Computed values

crystal, system, theory, remark, result
the reaction cyclo[C(CH2CH3)(SiCl2)CHCHCHCH]* → (EtCp)* + SiCl2* on Si-terminated NiSi2(111), -, optB88-vdW//rev-vdW-DF2, not checked against measurements, reaction energy (each species adsorbed separately) 0.08 eV
O2* → 2 O* on the Si-terminated (112) surface of tetragonal MoSi2 with 7.3 preadsorbed O atoms per nm², surface cell area 1.24 nm², rev-vdW-DF2, "this method missed its lab check on clean surfaces' barriers; the layer has a lower arrangement that the search missed; the surface itself rearranges; counts from the reactant's rearranged layer; the top may be too high, as its layer is in a higher form than the reactant's; may include a further rebuilding of the surface; any barrier to entering the layer is left out", energy of the transition state relative to the gas-phase reactant -3.13 eV
(0001) surface of β-Si3N4 bearing 6.0 NH2 and 6.0 NH per square nanometer, "band of the torsion of CH3 bonded to N (mixed with the torsion of CH3 bonded to C; 2 modes per cell) at the reacting site after the step N-H* + Hf(NEtMe)4 → N-Hf(NEtMe)3* + HNEtMe, cell area 1.5 nm²", DFT (PBEsol), "such values missed their lab check in r2SCAN+rVV10; the product may have lower forms; less sure, as it couples to atoms that were held", harmonic wavenumber (intensity-weighted mean) 308 cm-1
"dissociative (e,2e) ionization of gas-phase Ir(CO) to Ir⁺ and neutral CO", -, ωB97M-V//ωB97X-D3(BJ), not checked against measurements; a ground state's spin is unsure, thermochemical threshold energy at 0 K 11.35 eV
polar orthorhombic (Pca21) ZrO2 with Ba on 3.12% of the cation sites and compensating vacancies on 1.56% of the O sites, "(001) epitaxial film, biaxial strain of +2%, alloy modelled by one Zr31BaO63 SQS, spatially uniform switching by oxygen transit through the metal planes, via Pbcm", r2SCAN meta-GGA, not checked against measurements, "switching barrier 152.8 meV per formula unit; energy of the reversed state relative to the start, with the dopants left in place 0.0 meV per formula unit; spontaneous polarization (half the charge switched along c) 69.9 μC/cm²"
amorphous Si4O5N2, "one triplet O2 molecule, at one cell's bottleneck, in a ring of 6 Si, 3 N and 3 O atoms, centred 1.85 Å from the nearest atom of the undisturbed glass, closest contact O to O 2.47 Å", r²SCAN+rVV10, not checked against measurements; a learned potential made the glass; the search can miss sites where the gas takes an electron or reacts, "barrier to permeation (highest point of the easiest path through the glass, relative to the free gas) 0.92 eV; barrier to diffusion (highest point of the easiest path through the glass, relative to the lowest site) 1.25 eV; zero-point correction to the barrier to permeation 0.06 eV"
"Si0.5Ge0.5(100), with OH on each dimer's Si and H on its Ge, on alternate sides of the row", "C atom (in C5H8O2; bonded to H and 2 C) of reacted acetylacetone (enol) (inserted into a surface Ge-Si bond), coverage 0.82 per nm²", r²SCAN+rVV10, one random arrangement of the alloy; other products may be lower, bond length C-H 1.09 Å; shortest bond length C-C 1.35 Å; longest bond length C-C 1.50 Å; height above the adsorbate-free surface's top heavy atom 1.1 Å
gaseous PH2Ph, name: phenylphosphine, ωB97X-D3(BJ), -, zero-point energy 2.983 eV
gaseous dimethylzinc (ZnMe2), "Zn atom (bonded to 2 C), molecule in vacuo", PBEsol ΔSCF on r²SCAN+rVV10 geometries, "its lab check passed, but lacked some of these elements; its calibration, in a metal, may not carry over", "core-level Zn 2p3/2 binding energy (from the vacuum level, calibrated to one measured line) 1028.66 eV"
"hydroxylated α-Al2O3(0001), with 15.3 bridging OH per nm², after replacing 10.2 OH per nm² by Cl", "reaction OH(surface) + HCl(g) → Cl(surface) + H2O(g), 1.37 nm² cell", rev-vdW-DF2//r²SCAN+rVV10, "not checked against measurements; a rebuilt layer, which a real surface needn't reach", mean reaction energy (from zero up to this coverage) 0.34 eV; mean reaction energy (from 5.1 per nm² up to this coverage) 0.42 eV
Al at the Σ27 (115)[1-10] symmetric tilt grain boundary in fcc Cu, one solute atom per 1.00 nm², DFT (PBEsol), the same calculation in r2SCAN missed its lab check, segregation energy from a substitutional site in bulk Cu (negative if bound) (most stable site) -0.14 eV
exchange reaction MoI4(g) + Si2H6(g) → MoHI3(g) + SiH3SiH2I(g), -, ωB97X-D3(BJ), -, Mo-I distance (reacting bond in the first reactant) 2.53 Å; Mo-I Mayer bond order (reacting bond in the first reactant) 1.28; Hirshfeld charge on the Mo in the first reactant 0.34 e; Si-H distance (reacting bond in the second reactant) 1.49 Å; Si-H Mayer bond order (reacting bond in the second reactant) 0.95; Hirshfeld charge on the Si at the reaction site in the second reactant 0.2 e